DFT results

Cs3AgS2 (R-3c)
functional: G0W0@HSE06
smallest direct quasiparticle gap from G0W0 on top of HSE06: 4.13 eV
minimum direct gap minus fundamental gap (G0W0 on HSE06): 0.00 eV

Sn3Li2Na2S8 (P-4)
functional: r2SCAN
volume: 24.9 Å³ per atom

K5IO6 (Cm)
functional: r2SCAN
energy above the convex hull of competing phases: -102 meV atom⁻¹

Sr2N4C (C2/m), NM calculation
functional: r2SCAN
volume: 16.5 Å³ per atom